First-principles data

The (11-20) surface of TiSiC2 (space group P3m1) (4.9 Å film) was studied in DFT-PBE, where its calculated lowest direct band-gap energy E_dir equals 0.509 eV.
Experiment gives bulk HfO2 (phase not stated) a smallest direct gap of 5.9 eV. Within PBE0@PBE, the (1 0 0) facet of t-hafnium dioxide (5.3 Å film) is found to have a calculated lowest direct band-gap energy E_dir of 4.938 eV.